Computed values

## reaction Rh(MeCp)(chd)* → Rh(MeCp)* + chd* on Rh(211), chd: 1,3-cyclohexadiene
RPBE//rev-vdW-DF2 results
remark: DFT didn't follow the whole path
reaction barrier measured from the adsorbed reactant: 0.03 eV
energy of the activated complex relative to the reactant in the gas phase: -0.05 eV